First-principles data

[PW91] ordered Hg₀.₅Zn₀.₅S [P3m1, No. 156], [0001] axis strained uniaxially by -1.6% (remark: without LO-TO splitting): ω_max(Γ) = 332 1/cm
[r2SCAN+D3(BJ)] ordered MgS₀.₅Se₀.₅ [P-4m2, No. 115]: bulk modulus K = 58 GPa
[PBE+U] V₃Cu₃AlO₈ [C2/m, No. 12]: formation energy = -1.7 eV/atom
[HSEsol] CdHgSeTe [P3m1, No. 156]: calculated VBM–CBM gap = 0.0 eV
[r²SCAN] bcc barium metal: bulk modulus K = 9 GPa [experimental value: bulk modulus = 10.3 GPa (300 K)]
[PBE+D3(BJ)] SbGaAl₆N₈ [Pm, No. 6] (remark: doubtful: it includes the strain energy of another functional's geometry): formation energy = -1.0 eV/atom
[GGA-PBEsol] ordered Bi₂Se₀.₅Te₂.₅, nanosheet, uniaxially strained in-plane by +3.6%, normal to a shortest lattice vector, remaining dimensions unchanged: calculated VBM–CBM gap = 0.6 eV
[GGA-PBE] ordered Mg₀.₂₅Zn₀.₇₅O [Cm, No. 8]: shortest Mg nearest-neighbour distance = 1.981 Å, largest Mg–ligand distance in the first coordination shell = 1.996 Å
[rev-vdW-DF2] InYAl₂N₄ [P-42m, No. 111]: bulk modulus K = 147 GPa
[PBE+D3(BJ)] tetragonal stannous oxide (remark: without LO-TO splitting): ω_max(Γ) = 452 1/cm
[HSE06@PBE] elpasolite cesium sodium yttrium chloride: calculated VBM–CBM gap = 6.7 eV
[SCAN] CaSrZr₂O₆ [Amm2, No. 38]: calculated smallest valence-to-conduction band gap at the same k-point = 4.525 eV